compound, case, functional, remark, "lg(r_net / s⁻¹) per site, competing pathways excluded, T = 150 °C", "lg(r_net / s⁻¹) per site, competing pathways excluded, T = 250 °C", "lg(r_net / s⁻¹) per site, competing pathways excluded, T = 350 °C"
amorphous SiO2 with 4.1 OH per nm², "reaction O-H* + HfCp2Cl2 → O-Hf(C5H5)Cl2* + CpH (HfCp2Cl2 = dichlorobis(cyclopentadienyl)hafnium) at a full inhibitor layer of bis(dimethylamino)dimethylsilane (bound by SiMe2(NMe2)2 + H* → SiC4H12N* + C2H7N; 2.1 per nm²), 1.45 nm² cell, gas at 10 Pa", transition-state theory on HSE06-D3(BJ)//r2SCAN+rVV10, not checked against measurements; one patch of a glass that a learned potential made; the slab has a lower form; with estimated vibrations, -22.9, -19.1, -16.6